We ran HSE06 on r2SCAN geometries on a Ga atom (bonded to 4 O; 3.86 Å from the defect) at an O vacancy holding one H (charge -1; as H on metal; the missing O was bonded to 1 Ga and 2 Zn; nearest metals Ga at 1.8 Å, Zn at 2.1 Å, In at 2.5 Å, Zn at 3.0 Å and Zn at 3.4 Å) in amorphous InGaZnO4 (a-InGaZnO4) (remark: such values missed their lab check; a learned potential made the glass; metals trap two of the electrons, and in HSE06 such forms are almost never as stable as charge +1; includes a lasting rearrangement of the glass; the sign means little, as η is near 1) and found that its C_Q (e²qQ/h) of ⁷¹Ga is -14.9 MHz.
When interstitial Cl in In4AsP3 in P-43m (an ordered alloy) is calculated with r2SCAN+rVV10, the closest chlorine–phosphorus distance, charge state +1 is 2.14 angstrom and the closest chlorine–indium distance, charge state -1 is 2.60 angstrom.
We ran r2SCAN+rVV10 on wurtzite-type Al0.67Sc0.33N with gallium substituted on 16.7% of the cation sites ((0001) film at 0% biaxial strain, one quasi-random Al24Sc16Ga8N48 cell, single domain) and found that its clamped-ion contribution to the piezoelectric constant e33 is -0.61 C/m², its relaxed-ion minus clamped-ion piezoelectric constant e33 is 2.94 C/m² and its clamped-ion C33 is 364 GPa.
When the basal 30° Shockley partial in AlN in P63mc (Burgers vector 1/3⟨1-100⟩, line along ⟨11-20⟩, glide plane (0001), core structure: Al core: glide set, with its core atoms paired along the line; N core: glide set, unreconstructed, dipole array with cores 14 Å apart) is calculated with HSE06 on r2SCAN geometries (remark: not checked against measurements; the cell has little or no gap, so it may not be converged), the total energy per unit length of dislocation line, E_core + Eel + ESF, Al/N core average is 1.028 eV/Å.
We ran transition-state theory on optB88-vdW//r2SCAN+rVV10 on the reaction Hf(NMe2)4 → Hf(NMe2)3* + NMe2* (Hf(NMe2)4 = tetrakis(dimethylamido)hafnium) at a full inhibitor layer of pyridine (bound by pyridine → C5H4N* + ½ H2; 4.7 per nm²) on clean W(110) (1.48 nm² cell, gas at 10 Pa) (remark: not checked against measurements; a higher saddle may lie on the way; an unconfirmed saddle; the inhibitors move aside, over an unknown barrier; the product can fall back, so it assumes a further step that takes 1 s; with estimated vibrations) and found that its common logarithm of the net per-site reaction rate in s⁻¹ at 150 °C, competition from other reactions ignored is -37.6, its common logarithm of the net per-site reaction rate in s⁻¹ at 250 °C, competition from other reactions ignored is -33.2 and its common logarithm of the net per-site reaction rate in s⁻¹ at 350 °C, competition from other reactions ignored is -31.0.
We ran r²SCAN on an O atom (bonded to 3 In and 1 Ga; 2.65 Å from the defect) at interstitial H (charge -1; as H on metal; nearest metals In at 1.9 Å, In at 2.0 Å, Ga at 2.8 Å, Ga at 3.0 Å and In at 3.5 Å) in amorphous In-Ga-Zn oxide (In:Ga:Zn = 3:2:1) (remark: not checked against measurements; a learned potential made the glass; the structure isn't a minimum in HSE06; usually not the lowest form at this charge; without the cell's charged background, about 0.2 eV higher per unit of positive charge; with the core hole its sign may differ) and found that its initial-state O 1s binding energy relative to the average for oxygen in the defect-free film is -0.20 eV and its O 1s binding energy shift in the initial-state approximation, relative to the same atom without the defect is -0.05 eV.
We ran PW6B95-D3(BJ)//ωB97X-D3(BJ) on the gas-phase adduct of MoO2Br2 with H2O2 preceding protonolysis to MoO2(OOH)Br and HBr (singlet) (remark: not checked against measurements) and found that its H_rel (298 K, separated reactants as zero) is -32.2 kJ/mol.
We ran optB88-vdW//rev-vdW-DF2 on the reaction 11/6 TiSi2(s) + Ti(N(CH3)2)2Cl2(g) → 11/3 SiC(s) + 1/3 TiC(s) + 2 TiN(s) + 1/2 TiCl4(g) + 6 H2(g) (remark: this method missed its lab check, putting depositions too far uphill) and found that its reaction energy (electronic) is -4.66 eV, its ΔG at 200 °C with each gas at 1 bar is -8.53 eV, its ΔG at 300 °C with each gas at 1 bar is -9.05 eV and its ΔG at 400 °C with each gas at 1 bar is -9.59 eV.
When the gas-phase reaction B(iBu)3 → B(iBu)2 + iBu is calculated with CCSD(T)//PBE0-D3(BJ) (remark: not checked against measurements), the BDE at 298 K is 415.6 kJ/mol.
We ran LAK + Boltzmann transport on bcc Mo(211) capped with a thin melt-quenched Al2O3 layer (layer of 51 atoms per nm², mean of 2 samples, 146 Å² surface cell) (remark: the same calculation in r2SCAN missed its lab check; a learned potential made the layer) and found that its degree of diffuse electron scattering, 1 - p (0 when purely specular) is 0.726, its surface-scattering contribution to the resistivity–thickness product per surface, thick-film limit, averaged over current directions is 8.61 μΩ cm nm, its one surface's contribution to (ρ − ρ0)d in a thick film with current along [1-1-1] is 7.77 μΩ cm nm and its one surface's contribution to (ρ − ρ0)d in a thick film with current along [01-1] is 9.44 μΩ cm nm.
We ran r2SCAN ΔSCF on r2SCAN+rVV10 geometries on a surface Si atom (bonded to H, 3 Co and 3 Si, and to Si of the adsorbate; 0.1 Å below the adsorbate-free surface's top heavy atom) beside reacted SiH2Cl2 (split into ClH2Si (on Co and Si) and Cl (on Co and Si)) on CoSi2(111) (bare, Si-Co-Si termination) (coverage 0.91 per nm²) (remark: its lab check passed, but had no case like this; other products may be lower) and found that its Fermi-referenced Si 2p3/2 XPS binding energy calibrated to a single measured peak is 99.43 eV, its binding energy offset of the silicon 2p3/2 photoemission peak from the substrate's own peak is 0.04 eV, its initial-state part of BE(Si 2p3/2) − BE(substrate Si 2p3/2) is -0.03 eV and its relaxation contribution to the Si 2p3/2 chemical shift with respect to the substrate peak is 0.07 eV.
When the reaction O-H* + Ru(EtCp)(NC4H4) → O-Ru(EtCp)* + pyrrole (Ru(EtCp)(NC4H4) = (ethylcyclopentadienyl)(pyrrolyl)ruthenium) on Cu2O(100) with 5.6 bridging OH per nm² (a model of copper's native oxide) (1.43 nm² cell, gas at 10 Pa) is calculated with transition-state theory on rev-vdW-DF2//r2SCAN+rVV10 (remark: this method missed its lab check on sticking probabilities; a higher saddle may lie on the way), the Ea(from adsorbed state, 250 °C) in the Arrhenius rate law is 1.27 eV, the log10 of the first-order rate constant for reaction of the adsorbed species, in s⁻¹, at 250 °C is 0.5, the common logarithm of the rate coefficient for the reverse process (per second) at 250 °C is 11.1 and the log10 of the fraction of impinging molecules that react at 250 °C is -9.2.